Calculated properties

| Crystal | Symmetry | System | Theory | Remark | Result |
|---|---|---|---|---|---|
| YZrZn2 | Fm-3m | - | PET-MAD-S 1.6 (machine-learned potential) | - | formation energy -0.29 eV/atom |
| Zn4BeS5 | I-4m2 | boron at the zinc position (site 2 of 2), 1 of 20 replaced | HSE06 hybrid DFT | - | calculated largest spacing between adjacent energy levels near the Fermi level 3.648 eV; calculated energy gap between occupied and unoccupied states 0.000 eV |
| delafossite CuAlO2 | R-3m | Pb substituting for Cu, 11.1% Pb | DFT (PBEsol) | doubtful: the cells may be in different spin or electronic states, so their differences needn't come from the stated change | net spin magnetic moment per cell 0.119 Bohr magnetons; largest local spin magnetic moment μ_spin 0.010 Bohr magnetons |
| CoSO4 | Pnma | neutral O vacancy (1-fold site), 48-atom cell | revPBE0 | not the ground state | calculated largest spacing between adjacent energy levels near the Fermi level 4.948 eV; calculated energy gap between occupied and unoccupied states 4.948 eV; net spin magnetic moment per cell 24 Bohr magnetons; largest local spin magnetic moment μ_spin 2.704 Bohr magnetons |
| Ga2Al3P3Sb2 | Imm2 | - | PET-OMat-S (machine-learned potential) | - | Hill shear modulus 37.87 GPa; Hill-averaged Young's modulus 94.49 GPa; polycrystalline Poisson's ratio ν (Hill average) 0.248; estimated Vickers hardness (empirical correlation) 5.718 GPa; longitudinal sound velocity vl (polycrystalline) 5.437 km s⁻¹; transverse acoustic velocity vT in polycrystalline form 3.149 km s⁻¹ |
| Zn4CuCa2Ge3 | C222 | arsenic substitutional on germanium (As_Ge) (4-fold site), 1 of 9 replaced | HSE06 hybrid DFT | - | electronic density of states near the Fermi level (within about 0.4 eV) 0.219 states/eV per atom |
| CrTi2NbN4 | P2/m | - | r2SCAN meta-GGA | - | electronic density of states near the Fermi level (within about 0.4 eV) 0.464 states/eV per atom; spin polarization near EF 9.18 %; largest local spin magnetic moment μ_spin 2.329 Bohr magnetons |
| GaNi2P | P21/c | - | DFT (PBEsol) | - | atomic volume 12.2 Å³/atom |
| Cu2K3RbAs2 | Pm | neutral interstitial hydrogen (H_i), 32-atom supercell, elemental reference states | PET-OMat-S (machine-learned potential) | - | formation energy E_f 0.59 eV |
| Ca2IrZn6 | P-3m1 | - | LDA+SOC | - | formation energy -0.32 eV/atom |
| MgCa3O4 | Pmmm | arsenic substitutional on oxygen (As_O) (site 2 of 3), 1 of 16 replaced | r2SCAN meta-GGA | - | lattice parameter a 3.471 Å; b-axis lattice constant 4.702 Å; unit-cell parameter c 6.828 Å; average nearest-neighbor distance at the 6-coordinate dopant site 2.633 Å; relative change in volume per atom 9.207 % |
| La2FeGe4 | Amm2 | (110) surface, 7.6 Å film | DFT (PBEsol) | doubtful | ⟨dNN⟩ 2.583 Å; film thickness measured between the outermost atomic centers 6.105 Å; closest atom–atom distance 2.280 Å |
| enargite-type Cu3SbS4 | - | bromine substitutional on sulfur (Br_S) (site 2 of 3), 1 of 16 replaced | SOGGA11 | - | electronic density of states near the Fermi level (within about 0.4 eV) 0.389 states/eV per atom |
| W3Ti | Immm | (010)-oriented surface, 6.6 Å thick | HSEsol | - | workfunction 4.98 eV |
| CrAg7 | Fm-3m | neutral Ag vacancy (next to 10 Ag and 2 Cr), 32-atom cell, Cr-rich | r2SCAN meta-GGA | - | formation energy E_f 1.07 eV |
| SnGeHf2Br12 | C2/m | - | sX-LDA | - | calculated bandgap 2.67 eV |
| Y2CuNi3Ge4 | P-4m2 | neutral Ge vacancy (site 1 of 3), 30-atom cell | DFT (PBEsol) | - | electronic density of states near the Fermi level (within about 0.4 eV) 0.518 states/eV per atom |
| Mo2W2SSe7 | P3m1 | iron substitutional on tungsten (Fe_W) (site 2 of 2), 1 of 6 replaced | rev-vdW-DF2 | - | net spin magnetic moment per cell 2 Bohr magnetons; largest local spin magnetic moment μ_spin 1.322 Bohr magnetons |
| Zn3CdS3Se | P3m1 | neutral antisite zinc on the cadmium sublattice (Zn_Cd) (next to 1 S and 3 Se), calculated in a cell of 48 atoms | HSE06 hybrid DFT | - | calculated largest spacing between adjacent energy levels near the Fermi level 1.953 eV; calculated energy gap between occupied and unoccupied states 1.953 eV |
| Sn3Ge5SeTe7 | P1 | gallium substitutional on germanium (Ga_Ge) (site 5 of 5), 1 of 10 replaced | MS1 | - | calculated largest spacing between adjacent energy levels near the Fermi level 0.255 eV; calculated energy gap between occupied and unoccupied states 0.000 eV |
| AuRhNb6 | Pm-3 | neutral vacant gold site (Va_Au), 32-atom supercell, elemental reference states | SevenNet-0 (machine-learned potential) | - | formation energy E_f 2.81 eV |
| Zn2CuTa | P4mm | indium substitutional on zinc (In_Zn) (next to 4 Ta and 8 Zn), 1 of 16 replaced | PET-OMAD-S (machine-learned potential) | - | ΔE_sub 0.52 eV |
| SnPt2Sc | P63/mmc | neutral native scandium interstitial (Sc_i), 32-atom supercell, elemental reference states | r2SCAN meta-GGA | doubtful | formation energy E_f -0.10 eV |
| IrSr2Ba2S6 | R32 | - | MACE-MPA-0 (machine-learned potential) | - | Hill shear modulus 14.97 GPa; Hill-averaged Young's modulus 37.31 GPa; highest phonon frequency at q = 0 for the cell used in the calculation 297.5 1/cm; energy of mixing ΔE_mix (reference states: Ba4IrS6 and Sr4IrS6, both in space group R-3c) 12.87 meV/atom; polycrystalline Poisson's ratio ν (Hill average) 0.246; longitudinal sound velocity vl (polycrystalline) 3.060 km s⁻¹ |